Simulation summary

the reactant complex of the gas-phase protolysis Hf(CH3O)3F + CH3OH → Hf(CH3O)4 + HF, singlet
functional: PBE0-D3(BJ)//ωB97X-D3(BJ)
remark: not checked against measurements
H_rel (298 K, separated reactants as zero): -52.5 kJ mol⁻¹

Al7BN8 in Cm, substitutional Re impurity at the B site, ordered phase of the alloy
functional: DD-RSH-CAM
emission FWHM at 300 K for electron capture in charge state +2: 0.65 eV

a-In–Ga–Zn–O with cation ratio In:Ga:Zn = 1:3:6, O atom (bonded to 3 Ga; to 2 Ga and 1 Zn without the defect; 1.95 Å from the defect) at an O vacancy (charge +2; the missing O was bonded to 2 Ga and 1 Zn; nearest metals Ga at 1.6 Å, Ga at 2.0 Å, Zn at 2.4 Å, Ga at 3.3 Å and Zn at 3.3 Å)
functional: HSE06 on r2SCAN geometries
remark: such values missed their lab check; a learned potential made the glass; includes a lasting rearrangement of the glass
oxygen-17 quadrupolar coupling C_Q: 7.18 MHz

bare TiC(100), ordered monolayer of the carboxylic acid C5H10O2 (R-COOH → RCOO* + ½ H2, R = butyl), 3.57 molecules per nm², 1 per cell
functional: rev-vdW-DF2
remark: not checked against measurements
average reaction energy per adsorbate (uncoated surface and gas as reference, negative = favourable): -1.31 eV
grafting energy per unit area from the vapour onto the ungrafted surface (negative = favourable): -4.7 eV/nm²
work function of the unfunctionalized surface: 4.68 eV

Me-amd adsorbed on Co(0001), Me-amd: N,N'-dimethylacetamidinate
functional: optB88-vdW//rev-vdW-DF2
remark: the same calculation in rev-vdW-DF2 missed its lab check
formation energy relative to CH4(g), NH3(g) and H2(g): 3.04 eV

WC in P-6m2, substitutional Sb impurity at the W site, rich limits from the elemental reference phases or the onset of spontaneous vacancy formation, neglecting secondary compound phases
functional: optB86b-vdW on r2SCAN geometries
remark: not checked against measurements
solution energy of Sb under W-rich conditions, relative to bulk Sb: 6.30 eV
solution energy of Sb under C-rich conditions, relative to bulk Sb: 5.81 eV

bare Al(111), ordered monolayer of the phosphonic acid C11H25O3P (R-PO(OH)2 → RPO3H* + ½ H2, R = undecyl), 4.15 molecules per nm², 2 per cell
functional: r2SCAN+rVV10 on rev-vdW-DF2 geometries
remark: not checked against measurements; a thicker slab binds a little more weakly
average reaction energy per adsorbate (uncoated surface and gas as reference, negative = favourable): -3.33 eV

amorphous In-Ga-O with In:Ga = 1:2, O atom (bonded to 3 Ga; 2.88 Å from the defect) at interstitial H (charge -1; as a hydroxyl; nearest metals Ga at 2.3 Å, Ga at 2.4 Å, Ga at 2.6 Å, Ga at 3.0 Å and In at 3.3 Å)
functional: r²SCAN
remark: such values missed their lab check; a learned potential made the glass; metals trap two of the electrons, and in HSE06 such forms are almost never as stable as charge +1
oxygen-17 quadrupolar coupling C_Q: 5.23 MHz
asymmetry parameter of the nuclear quadrupole interaction: 0.07

ZnO(0001) (wurtzite, hydroxylated, 5.6 bridging OH/nm²), Si atom (in SiH3; bonded to 3 H, and to O of the surface) of the adsorbed product of the step O-H* + SiH3(NiPr2) → O-SiH3* + HNiPr2, adsorbate coverage of 0.92 per nm²
functional: r2SCAN+rVV10
remark: the slab has an unscreened polarization field; the product may have lower forms
shortest Si–H bond length: 1.49 Å
Si-H bond length (max): 1.50 Å
length of the Si-O bond to the substrate: 1.62 Å
height above the topmost non-hydrogen atom of the adsorbate-free surface: 1.7 Å

monoclinic HfO2 in P2_1/c, substitutional Lu impurity at the Hf site next to a substitutional Lu impurity at the Hf site, charge -1, spin 1/2, about C1 symmetry, nucleus: O with 3 Hf at 2.05 to 2.15 Å, 2.68 Å from the atom with the most spin
functional: r2SCAN on HSE06 geometries
remark: this charge is never the stable one; in a test radical the isotropic part was over 25% off the all-electron value
¹⁷O Fermi contact term: -17.1 MHz
anisotropic part b of the ¹⁷O hyperfine interaction (A∥ = a_iso + 2b): -15.4 MHz

Si3H8 adsorbed on Si-terminated C54-TiSi2(111) precovered with 13.2 F per nm², 1.36 nm² cell
functional: RPBE//rev-vdW-DF2
remark: the same calculation in rev-vdW-DF2 missed its lab check on clean surfaces; the surface itself rearranges; the layer rearranges into a lower form than its reference; it may split as it lands; the layer has a lower arrangement that the search missed; the search may have missed a lower arrangement of the layer; may include a further rebuilding of the surface; the layer is metastable
E_ads (negative if bound): 0.26 eV

carbon diffusing along a symmetric Σ3 (112)[1-10] tilt boundary in FCC iridium
functional: RPBE
remark: the same calculation in r2SCAN missed its lab check
activation energy for migration of interstitial C along [1-10]: 0.41 eV
activation energy for migration of interstitial C along [11-1]: 1.64 eV